Calculated properties

Task: estimate the r2SCAN result for Y4PtAg3 (No. 25).
Answer: single-crystal elastic constant C11 91.5 GPa, single-crystal elastic constant C12 58.5 GPa, single-crystal elastic constant C13 58.1 GPa, single-crystal elastic constant C22 111 GPa, single-crystal elastic constant C23 67.0 GPa and single-crystal elastic constant C33 118 GPa

Task: estimate the r2SCAN+rVV10 result for C7H6N4NiS2 (No. 14).
Answer: single-crystal elastic constant C44 4.2 GPa, single-crystal elastic constant C55 5.7 GPa, single-crystal elastic constant C66 1.3 GPa, single-crystal elastic constant C15 -0.2 GPa, single-crystal elastic constant C25 -1.0 GPa and single-crystal elastic constant C35 -1.3 GPa

Task: estimate the r2SCAN result for V3W2Mo3 (No. 71).
Answer: single-crystal elastic constant C44 140 GPa, single-crystal elastic constant C55 79.7 GPa and single-crystal elastic constant C66 69.4 GPa

Task: estimate the r2SCAN+rVV10 result for BiTeSe4 (No. 10).
Answer: single-crystal elastic constant C46 -8.7 GPa

Task: estimate the r2SCAN result for HfNb6Mo2 (No. 12).
Answer: single-crystal elastic constant C11 265 GPa, single-crystal elastic constant C12 124 GPa, single-crystal elastic constant C13 143 GPa, single-crystal elastic constant C22 286 GPa, single-crystal elastic constant C23 143 GPa and single-crystal elastic constant C33 246 GPa

Task: estimate the r2SCAN+U result for NiAu2F8 (P21/c).
Answer: single-crystal elastic constant C11 71.5 GPa, single-crystal elastic constant C12 15.6 GPa, single-crystal elastic constant C13 22.1 GPa, single-crystal elastic constant C22 34.5 GPa, single-crystal elastic constant C23 14.6 GPa and single-crystal elastic constant C33 47.3 GPa

Q: What does r2SCAN+rVV10 give for C22H28CoN2O10 (P-1)?
A: The single-crystal elastic constant C44 is 8.1 GPa, the single-crystal elastic constant C55 is 5.6 GPa, the single-crystal elastic constant C66 is 6.5 GPa, the single-crystal elastic constant C14 is 0.7 GPa, the single-crystal elastic constant C15 is 1.7 GPa and the single-crystal elastic constant C16 is 1.8 GPa.

Q: What does r2SCAN give for La2CoCuGe4 (No. 38)?
A: The single-crystal elastic constant C44 is 61.3 GPa, the single-crystal elastic constant C55 is 64.0 GPa and the single-crystal elastic constant C66 is 52.0 GPa.

Task: estimate the r2SCAN result for La2CuPtO6 (P21/c) (remark: elastically unstable).
Answer: single-crystal elastic constant C11 236 GPa, single-crystal elastic constant C12 140 GPa, single-crystal elastic constant C13 127 GPa, single-crystal elastic constant C22 172 GPa, single-crystal elastic constant C23 117 GPa and single-crystal elastic constant C33 318 GPa

Q: What does r2SCAN give for V5Zn2C3 (No. 166)?
A: The single-crystal elastic constant C11 is 384 GPa, the single-crystal elastic constant C12 is 89.5 GPa, the single-crystal elastic constant C13 is 110 GPa, the single-crystal elastic constant C33 is 297 GPa, the single-crystal elastic constant C44 is 120 GPa and the single-crystal elastic constant C14 is -4.0 GPa.

Task: estimate the r2SCAN+rVV10 result for C4H10Cl2FeN2 (No. 15).
Answer: single-crystal elastic constant C44 12.6 GPa, single-crystal elastic constant C55 19.3 GPa, single-crystal elastic constant C66 11.2 GPa, single-crystal elastic constant C15 6.6 GPa, single-crystal elastic constant C25 6.7 GPa and single-crystal elastic constant C35 9.1 GPa

Task: estimate the r2SCAN result for YAg2O4 (No. 15).
Answer: single-crystal elastic constant C44 43.9 GPa, single-crystal elastic constant C55 61.3 GPa, single-crystal elastic constant C66 54.5 GPa, single-crystal elastic constant C15 -23.7 GPa, single-crystal elastic constant C25 -0.1 GPa and single-crystal elastic constant C35 9.7 GPa

Task: estimate the r2SCAN+U result for Ni2Si(P2O7)2 (No. 15).
Answer: single-crystal elastic constant C46 4.4 GPa

Q: What does r2SCAN+rVV10 give for C8H6N2O2 (No. 2)?
A: The single-crystal elastic constant C44 is 15.6 GPa, the single-crystal elastic constant C55 is 5.5 GPa, the single-crystal elastic constant C66 is 7.0 GPa, the single-crystal elastic constant C14 is 3.3 GPa, the single-crystal elastic constant C15 is -1.4 GPa and the single-crystal elastic constant C16 is -1.2 GPa.

Task: estimate the r2SCAN+rVV10 result for Na2PbI4 (No. 65).
Answer: single-crystal elastic constant C44 7.0 GPa, single-crystal elastic constant C55 10.5 GPa and single-crystal elastic constant C66 6.6 GPa

Q: What does r2SCAN give for Sc3Pd2Si3 (No. 63)?
A: The single-crystal elastic constant C11 is 213 GPa, the single-crystal elastic constant C12 is 110 GPa, the single-crystal elastic constant C13 is 61.5 GPa, the single-crystal elastic constant C22 is 190 GPa, the single-crystal elastic constant C23 is 94.1 GPa and the single-crystal elastic constant C33 is 204 GPa.